Calculated properties

compound  space group  case  theory  result
monoclinic PtSiS  No. 4  -  r2SCAN  formation enthalpy -0.80 eV per atom
orthorhombic RhPt<sub>4</sub>Al<sub>3</sub>  No. 55  -  PBE  bulk modulus 201 GPa
rhombohedral Cs<sub>2</sub>As<sub>3</sub>  No. 167  -  r2SCAN+rVV10  V/N 37.9 Å³/atom
tetragonal Tl<sub>2</sub>CdSnSe<sub>4</sub>  No. 125  -  r2SCAN+rVV10  V/N 27.8 Å³/atom
rhombohedral Ta<sub>5</sub>GeC<sub>4</sub>  No. 160  -  r2SCAN  V/N 12.3 Å³/atom
rhombohedral TlMnCl<sub>3</sub>  No. 167  -  r2SCAN+U  V/N 25.3 Å³/atom
tetragonal AgBS<sub>2</sub>  No. 115  -  HSEsol  V/N 15.7 Å³/atom
hexagonal Rb<sub>3</sub>As  No. 194  -  r2SCAN+rVV10  G-modulus 6 GPa; Young's modulus of elasticity 16 GPa
hexagonal BI<sub>3</sub>  No. 176  -  HSE06  computed E<sub>g</sub> 3.55 eV
hexagonal MgNiGa  No. 194  treated as non-magnetic  r2SCAN  D<sub>calc</sub> 5.86 g cm⁻³; cohesive energy E<sub>c</sub> 3.34 eV per atom; N(E<sub>F</sub>) 0.38 per eV per atom
tetragonal V<sub>5</sub>W<sub>2</sub>Re  No. 123  -  r2SCAN  formation enthalpy -0.18 eV per atom
tetragonal Li<sub>6</sub>SmOs  No. 129  -  r2SCAN  D<sub>calc</sub> 3.74 g cm⁻³; ΔE vs. competing phases 107 meV per atom; N(E<sub>F</sub>) 0.56 per eV per atom
hexagonal BaAuAs  No. 194  -  r2SCAN  D<sub>calc</sub> 8.22 g cm⁻³; cohesive energy E<sub>c</sub> 3.86 eV per atom; N(E<sub>F</sub>) 0.04 per eV per atom
tetragonal Ca<sub>2</sub>MgNi<sub>2</sub>  No. 127  -  r2SCAN  V/N 21.2 Å³/atom
tetragonal Mn<sub>2</sub>Si<sub>2</sub>P  No. 116  -  PBE  max. atomic moment 0.81 μ_B; magnetization 0.19 T; spin polarization ratio at the Fermi energy (absolute value) 99 %; energy change from FM to the most stable non-FM ordering 23 meV per magnetic atom
Ba2Lu2O5  Pbam  -  HSE06  computed E<sub>g</sub>^dir 4.54 eV; D<sub>calc</sub> 7.54 g cm⁻³; ΔE vs. competing phases 31 meV per atom